Simulation summary

| Crystal | Symmetry | Case | Theory | Remark | Result |
|---|---|---|---|---|---|
| GaAl4As3P2 | R3m, rhombohedral | - | PET-OMAD-S (machine-learned potential) | - | shear modulus (VRH average) 37.95 GPa; Young's modulus (Voigt–Reuss–Hill average) 96.91 GPa; second-order elastic constant C11 131.1 GPa; second-order elastic constant C12 47.11 GPa; second-order elastic constant C13 38.72 GPa; second-order elastic constant C33 139.4 GPa |
| Zr7Au | P4/mmm | - | HSE12s | - | DOS near EF (about ±0.2 eV) 1.117 states/eV per atom |
| A15 V3Ir | Pm-3n, cubic | under uniaxial strain of +3% in the [001] direction | PBEsol | - | DOS near EF (about ±0.2 eV) 0.681 states/eV per atom; strain energy 14.53 meV atom⁻¹; uniaxial stress σ (positive in tension) 11.40 GPa |
| zirconium indium carbide Zr2InC | Cm, monoclinic | - | HSE06 | - | calculated bandgap energy 0.00 eV |
| W2Cr3Fe intermetallic | Amm2, orthorhombic | - | MACE-MPA-0 (machine-learned potential) | - | shear modulus (VRH average) 90.53 GPa; Young's modulus (Voigt–Reuss–Hill average) 241.9 GPa; VRH Poisson's ratio 0.336; polycrystalline longitudinal sound velocity 5.496 km/s; transverse sound velocity vt of the polycrystalline aggregate 2.731 km/s; Debye temperature derived from elastic moduli 386.0 K |
| BaSrMgIn | F-43m | - | BEEF-vdW | - | enthalpy of formation -0.26 eV/atom |
| Mg2InN | P63/mmc | - | r2SCAN+D3(BJ) | - | atomic volume 16.6 A^3/atom |
| V2In intermetallic | I4/mmm, tetragonal | (001) plane strained biaxially by -1% | HSE06 | - | lowest Γ-point phonon frequency excluding acoustic modes (imaginary reported as negative) 165.5 cm^-1 |
| BaC2N2Se2 | C2/c, monoclinic | - | r2SCAN | - | ρ 3.499 g/cm³; mean nearest-neighbour distance 1.588 Å; unit-cell parameter a 10.89 Å; unit-cell edge length b 7.008 Å; c-axis length 8.639 Å; β (conventional cell) 90.08 ° |
| Mg3HfTi2Ir3Ga3 | Imm2 | - | HSE06 | - | max. Γ phonon freq. (computed cell) 375.0 cm^-1; mixing energy relative to MgTiIrGa and MgHfIrGa in the F-43m structure 1.406 meV atom⁻¹ |
| δ-AuSn | P6_3/mmc, hexagonal | under uniaxial strain of +1% in the [0001] direction | HSE12 | - | lowest Γ-point phonon frequency excluding acoustic modes (imaginary reported as negative) 53.34 cm^-1 |
| BaPdAgZn intermetallic | R3m, rhombohedral | - | HISS+SOC | - | DOS near EF (about ±0.2 eV) 0.383 states/eV per atom; average vF 6.214 10⁵ m/s |
| Zn2GeSiN4 | I-4 | - | r2SCAN | - | lowest Γ-point phonon frequency excluding acoustic modes (imaginary reported as negative) 178.1 cm^-1; average ε∞ 5.171; zero-frequency electronic refractive index (directional average) 2.274; optical anisotropy Δn (ne − no) -0.009 |
| K2HgBr2Cl2 | C2/m | - | LDA | doubtful | direction-averaged hole mass mh (harmonic mean) 1.007 mₑ |
| SbNS2Cl6 | Immm, orthorhombic | - | HSE06+BSE | - | EB of the lowest-lying direct exciton 2.199 eV; lowest dipole-allowed exciton energy 2.287 eV |
| Sr2In3Sn | Cm | - | AM05 | - | DOS near EF (about ±0.2 eV) 0.430 states/eV per atom |